According to DFT (r2SCAN), an O vacancy holding one H (charge 0; as H on metal; the missing O was bonded to 1 In and 2 Ga; nearest metals In at 1.8 Å, Ga at 1.9 Å, Ga at 2.4 Å, Zn at 2.8 Å and In at 3.0 Å) in In-Ga-Zn oxide (amorphous, 2:3:1 metal atomic ratio) (remark: not checked against measurements; a learned potential made the glass; this form is never the stable one in HSE06) has a standard deviation of the whole ESR pattern from In, Ga and H hyperfine splittings of 124.7 mT, a standard deviation of the whole ESR pattern from In, Ga and H hyperfine splittings (without the nucleus that adds most) of 65.8 mT and a participation ratio of the spin (as a share of a cell of about 170 atoms) of 0.053.

According to a collision-limit estimate on r²SCAN-D4//PBE0-D3(BJ), the gas-phase reaction Zr(iBu)Cl3 → ZrCl3 + iBu (remark: not checked against measurements) has a log10 of an upper bound on the high-pressure rate constant in s⁻¹ (200 °C) of -9.7, a log10 of an upper bound on the high-pressure rate constant in s⁻¹ (300 °C) of -4.5 and a log10 of an upper bound on the high-pressure rate constant in s⁻¹ (400 °C) of -0.9.

At the transition-state theory on r²SCAN+rVV10 level, the reaction SiH2Cl2(g) → SiHCl2* + H* (dissociative adsorption) at the two atoms of one dimer (bare Si and bare Si) on clean Si(001)-2×1, calculated in a cell of four dimers (1.18 nm² cell) (remark: this method missed its lab check on barriers; a barrierless path may exist) shows a log10 of the rate constant of crossing the barrier in s⁻¹ (from the adsorbed state, 800 °C) of 10.9 and a log10 of the rate constant of crossing the barrier in s⁻¹ (from the adsorbed state, 1000 °C) of 11.2.

At the harmonic transition-state theory on RPBE//rev-vdW-DF2 level, the CHC(CF3)O + O → CC(CF3)O + OH reaction with all species adsorbed on Rh(111) shows a log10 of the forward rate constant in s⁻¹ (200 °C, per site at unit coverages) of -1.0, a log10 of the forward rate constant in s⁻¹ (300 °C, per site at unit coverages) of 1.5, a log10 of the forward rate constant in s⁻¹ (400 °C, per site at unit coverages) of 3.3 and a log10 of the backward rate constant in s⁻¹ (300 °C, per site at unit coverages) of 3.7.

At the ωB97M-V/SMD//B3LYP-D4 with 12 explicit outer waters plus a DLPNO-CCSD(T) correction found without them level, the proton dissociation step [Ru(NH3)5(H2O)]^2+ <=> [Ru(NH3)5(OH)]^+ + H^+ in water (remark: the same calculation in ωB97M-V/SMD missed its lab check; the method's mean absolute error on like measurements is 1.9 log units) shows a pKa at 25 °C of 9.6.

At the hybrid DFT (HSE06) level, the complex formed by boron substituting for silicon and boron substituting for carbon (B_{Si}–B_{C}) in 3C-carborundum (in its lowest form at each charge) (remark: not checked against measurements) shows a relaxation volume (charge +1, Fermi level at the valence band top) of -0.6 Å³, a relaxation volume (charge +1, Fermi level at the conduction band bottom) of -1.0 Å³, a slope of the formation energy with tensile biaxial strain in the (001) plane (charge +1, Fermi level at the valence band top, minimum over orientations) of -16 meV/%, a slope of the formation energy with tensile biaxial strain in the (001) plane (charge +1, Fermi level at the valence band top, maximum over orientations) of 26 meV/%, a slope of the formation energy with tensile strain under uniaxial stress along [110] (charge +1, Fermi level at the valence band top, minimum over orientations) of -31 meV/% and a slope of the formation energy with tensile strain under uniaxial stress along [110] (charge +1, Fermi level at the valence band top, maximum over orientations) of 31 meV/%.

According to r²SCAN molecular dynamics, the O recoil in aluminum(III) oxide (corundum structure, bonded to 4 Al, 190-atom cell at 0 K, kicked along [0.96 -1 0.04 0.74], 29° from pointing at a bonded neighbour, on a line that passes 0.8 Å from the O atom 2.6 Å ahead, one trajectory after a recoil of 46.9 eV) has a distance of the struck atom from its site (at 2.84 fs) of 0.66 Å, a distance of the struck atom from its site (at 3.81 fs) of 0.86 Å, a distance of the struck atom from its site (at 5.93 fs) of 1.22 Å, a distance of the struck atom from its site (at 8.52 fs) of 1.58 Å, a distance of the struck atom from its site (at 12.81 fs) of 2.06 Å and a distance of the struck atom from its site (at 19.08 fs) of 2.44 Å.

At the vdW-DF2 level, N2O on a (2×2)-O overlayer at hcp hollows on Ru(0001), θ_O = 1/4 ML (coverage 0.99 per nm², reacted: split into N2 (on Ru) and O (on Ru), 1 N-O bond opened) (remark: not checked against measurements; other products may be lower) shows a reactive adsorption energy from the gas (negative if exothermic) of -3.45 eV.

According to transition-state theory on RPBE//r²SCAN+rVV10, the reaction BH3(g) → BH2* + H* (dissociative adsorption) at the two atoms of one dimer (bare Ge and bare Ge) on otherwise H-covered Ge(001)-2×1 (2.56 nm² cell) (remark: r2SCAN+rVV10 missed its lab check on barriers) has a log10 of the rate constant of crossing the barrier in s⁻¹ (from the adsorbed state, 300 °C) of 12.1.

At the r²SCAN+rVV10 with HSE06 band edges level, the gold interstitial (Au_{i}) in h-boron nitride (remark: a lower state may be missing) shows a zero phonon line (hole capture at charge 0) of 3.16 eV, a relaxation energy (hole capture at charge 0) of 1.01 eV, a mean phonon energy (hole capture at charge 0) of 79 meV, a classical barrier to nonradiative capture (hole capture at charge 0) of 1.16 eV and an emission width at 300 K (hole capture at charge 0) of 0.70 eV.

According to r²SCAN+rVV10, single Mo atom on free-standing ML 1H-WSe2 with an in-plane Se divacancy, both vacancies in the top face at adjacent sites (where it lands from above) has a Bader charge of Mo of 0.36 e, a Hirshfeld moment of Mo of 0.00 μB, a net spin moment of 0 μB, a shortest Mo-W distance of 2.38 Å and a shortest Mo-Se distance of 2.59 Å.

At the r²SCAN with HSE06 band edges level, lithium substituting for germanium (Li_{Ge}) in tetragonal GeSi3 (#115) (an ordered alloy, in the growth that favours it most, with chemical potentials relative to the elements of -0.6 eV for Li and 0 eV for Ge) (remark: not checked against measurements) shows a formation energy with Fermi level at valence band top (charge -1) of 4.36 eV and a formation energy with Fermi level at valence band top (charge -2) of 5.16 eV.